Simulation summary

Ga3S7 in Cc by r2SCAN+rVV10 => volume per atom 23.3 Å³ per atom
Bi2O6TiZn in P1 by r2SCAN+D4 => formation enthalpy -1.94 eV atom⁻¹
CCaFSc in P2_1/m by r2SCAN => total magnetic moment per atom 0.00 Bohr magnetons per atom
AlMo3O6 in P321 by r2SCAN => calculated bandgap energy 0.00 eV